Simulation summary

With GW (G₀W₀@PBE), we obtain for ordered Mg0.25Cd0.75Te (space group P3m1, trigonal) (on the lattice of MgZn3Te4) a computed lowest direct bandgap of 2.355 eV.